First-principles data

G0W0@ωB97X-D3(BJ)//ωB97X-D3(BJ) run on gaseous AlMe2(OSiH3), name: dimethyl(siloxo)aluminium (remark: not checked against measurements) finished: binding energy of occupied level 8 (counted from the highest, with levels of like energy grouped) = 15.2 eV, binding energy of occupied level 9 (counted from the highest, with levels of like energy grouped) = 18.3 eV, binding energy of occupied level 10 (counted from the highest, with levels of like energy grouped) = 22.1 eV, binding energy of occupied level 11 (counted from the highest, with levels of like energy grouped) = 29.9 eV
r²SCAN ΔSCF on r²SCAN+rVV10 geometries run on bare monoclinic HfO2(-111), Si atom (bonded to H and 3 C) of intact adsorbed SiHMe3, coverage 0.76 per nm² (remark: its lab check passed, but had no case like this) finished: core-level Si 2p3/2 binding energy (from the vacuum level of the adsorbate-free surface, calibrated to one measured line) = 106.03 eV